DFT results

NbWAl2N4 (space group P3m1)
functional: DFT (PBEsol)
formation energy from the elements: -0.9 eV per atom

Co2NiSn2S2 (space group C2/m)
functional: DFT (PBE)
formation energy from the elements: -0.3 eV per atom

Cu4SiP10 (space group R3m)
functional: DFT (PBEsol)
formation energy from the elements: -0.1 eV per atom

SrZnSn2O6 (space group P4/mmm)
functional: r2SCAN meta-GGA
formation energy from the elements: -1.7 eV per atom

In3GaN3Sb (space group Pmm2)
functional: PBE+D3(BJ)
remark: doubtful: it includes the strain energy of another functional's geometry
formation energy from the elements: 0.1 eV per atom

Sn2Pb3Si3 (space group Pm)
functional: DFT (PBE)
remark: doubtful: it relaxed to a cell whose proportions differ from the given one's by over 8%
formation energy from the elements: 0.3 eV per atom

Au2PdNiSi4 (space group Pm)
functional: DFT (PBEsol)
formation energy from the elements: -0.2 eV per atom

In2GaPAs2 (space group P3m1)
functional: DFT (PBE)
formation energy from the elements: -0.3 eV per atom

Mg5Zn3Se8 (space group R3m)
functional: PBE+D3(BJ)
remark: doubtful: it includes the strain energy of another functional's geometry
formation energy from the elements: -0.9 eV per atom

WP (space group P-6m2)
functional: r2SCAN meta-GGA
formation energy from the elements: -0.4 eV per atom

ScRe5Sn2C2 (space group I4/mmm)
functional: r2SCAN meta-GGA
remark: doubtful: it includes the strain energy of another functional's geometry
formation energy from the elements: 0.3 eV per atom

CdAl2SnO6 (space group P-3m1)
functional: PBE+D3
remark: doubtful: it includes the strain energy of another functional's geometry
formation energy from the elements: -2.0 eV per atom

HfCoNiSi2 (space group P4_2/mmc)
functional: r2SCAN meta-GGA
remark: doubtful: it includes the strain energy of another functional's geometry
formation energy from the elements: -0.7 eV per atom

Pt6ZnSn (space group P4/mmm)
functional: DFT (PBE)
formation energy from the elements: -0.3 eV per atom

In4Ga4P5As3 (space group Cm), Cm order with 50% unlike pairs
functional: PET-MAD-S 1.6 (machine-learned potential)
formation energy from the elements: -0.4 eV per atom

CaPbSn2O6 (space group Amm2)
functional: DFT (PBE)
formation energy from the elements: -1.7 eV per atom

K2TaNbO6 (space group P4/mmm)
functional: DFT (PBE)
remark: doubtful: it includes the strain energy of another functional's geometry
formation energy from the elements: -2.6 eV per atom

Sn2Si3Ge5 (space group R3m)
functional: RPBE
remark: doubtful: it includes the strain energy of another functional's geometry
formation energy from the elements: 0.1 eV per atom

InGaSe2 (space group I222)
functional: DFT-LDA
formation energy from the elements: -0.4 eV per atom

AgGaSi (space group F-43m)
functional: PET-OMat-S (machine-learned potential)
formation energy from the elements: 0.2 eV per atom

Sn3GeO8 (space group P2)
functional: DFT (PBE)
formation energy from the elements: -1.4 eV per atom

ScGaTe3 (space group P3m1)
functional: PBE+D3(BJ)
formation energy from the elements: -0.5 eV per atom

ReMn3Ru2Si3 (space group Amm2)
functional: DFT (PBE)
formation energy from the elements: -0.3 eV per atom

GaAl5P3As3 (space group P3m1)
functional: r2SCAN meta-GGA
formation energy from the elements: -0.6 eV per atom